First-principles data

With GGA-PBEsol, we obtain for InGaAlP<sub>3</sub> [Imm2, #44] (+3% biaxial strain in the (001) plane, other dimensions held) a hole effective mass (harmonic mean over directions) of 0.212 m_0, an energy difference ΔE with respect to the unstrained lattice of 19.92 meV atom⁻¹ and an average in-plane normal stress (+ tensile, − compressive) of 4.644 GPa.

With PBEsol+D3, we obtain for MgZn<sub>3</sub>O<sub>4</sub> [P3m1, #156] a hole effective mass (harmonic mean over directions) of 0.674 m_0.

With GFN1-xTB (tight binding), we obtain for a nanosheet of W<sub>2</sub>Se<sub>3</sub>S (+1.2% biaxial strain in its plane) a hole effective mass (harmonic mean over directions) of 0.770 m_0, an energy difference ΔE with respect to the unstrained lattice of 3.435 meV atom⁻¹ and a mean normal membrane stress (tension positive) of 1.459 N/m.

Calculations on S [P3<sub>2</sub>21, #154] (+0.75% biaxial strain in the (0001) plane) with r²SCAN+D4 yield a hole effective mass (harmonic mean over directions) of 1.518 m_0, an energy difference ΔE with respect to the unstrained lattice of 0.073 meV atom⁻¹ and an average in-plane normal stress (+ tensile, − compressive) of 0.167 GPa.

Calculations on Ga<sub>4</sub>Te<sub>3</sub>Se [P3m1, #156] (+3% uniaxial strain along [0001]) with r2SCAN meta-GGA yield a hole effective mass (harmonic mean over directions) of 0.336 m_0.

With r²SCAN+D3(BJ), we obtain for Sn<sub>3</sub>SiS<sub>4</sub>Se<sub>4</sub> [P-3m1, #164] a hole effective mass (harmonic mean over directions) of 0.522 m_0.

With PBE+D3(BJ), we obtain for InAl3O6 [Cm] (+1% biaxial strain in the (001) plane) a hole effective mass (harmonic mean over directions) of 2.886 m_0, an energy difference ΔE with respect to the unstrained lattice of 1.889 meV atom⁻¹ and an average in-plane normal stress (+ tensile, − compressive) of 2.836 GPa.

Calculations on LiGaO2 [P4/mmm] (+1.6% uniaxial strain along [001]) with LAK yield a hole effective mass (harmonic mean over directions) of 1.281 m_0, an energy difference ΔE with respect to the unstrained lattice of 2.905 meV atom⁻¹ and a σ<sub>uniaxial</sub> (tensile > 0) of 7.971 GPa.

With PBEsol+D3(BJ), we obtain for Al3As2Sb [P3m1] (+1.5% biaxial strain in the (10-10) plane) a hole effective mass (harmonic mean over directions) of 0.206 m_0.

With GGA-PBE, we obtain for ZnPtO<sub>3</sub> [Cmcm, #63] (at 4 GPa) (remark: doubtful) a hole effective mass (harmonic mean over directions) of 1.455 m_0.

Calculations on ScInGa<sub>2</sub>O<sub>6</sub> [P-3m1, #164] with GGA-PBEsol yield a hole effective mass (harmonic mean over directions) of 2.193 m_0, a polycrystalline shear modulus in the Voigt-Reuss-Hill approximation of 80.45 GPa, a Young's modulus (Voigt–Reuss–Hill average) of 211.6 GPa, an elastic stiffness constant C<sub>11</sub> of 290.1 GPa and an elastic stiffness constant C<sub>12</sub> of 152.0 GPa.

With r2SCAN meta-GGA, we obtain for TlAg<sub>3</sub>Se<sub>2</sub> [C2/m, #12] (-1.6% biaxial strain in the (001) plane) (remark: doubtful) a hole effective mass (harmonic mean over directions) of 0.348 m_0.